First-principles data

PBEsol predicts that a zinc-on-gallium substitution in GaAlNP (Pmm2) (1 in 8) (remark: doubtful: it includes the strain energy of another functional's geometry) has a ΔE_sub of 0.6 eV.

PBEsol predicts that the (11-20) surface of LiAlS2 (P3m1) (11.3 Å film) has a VBM depth below vacuum of 6.1 eV.